Simulation summary

1. CdV2Se4 in C2/m, no. 12: HSE06 computed band gap E_g 0.0 eV
2. PtTi in R-3m, no. 166: HISS computed band gap E_g 0.0 eV
3. In2Al4P3Sb3 in P3m1, -2% biaxial strain in the (0001) plane: SCAN0 computed band gap E_g 1.0 eV
4. Cu12Zn3Sn in P4/mmm, no. 123, at 4 GPa: MVS computed band gap E_g 0.0 eV
5. NaBi2NbSe6 in C2/m, no. 12: HSE06 computed band gap E_g 0.6 eV
6. Pb2AlNbO6 in Fm-3m, no. 225: DD-r2SCANH computed band gap E_g 3.9 eV
7. HfRuRhIn in P-43m, no. 215, +3% biaxial strain in the (111) plane, other dimensions held: HSE06 computed band gap E_g 0.0 eV
8. Li3NbS2Se2 in Cc, no. 9: PBE0 (remark: doubtful: a label or description may not fit the structure that was computed) computed band gap E_g 4.1 eV